1. trigonal Al2AsP (space group P-3m1), (2+2) SL: PBEsol V/N 17 Å^3/atom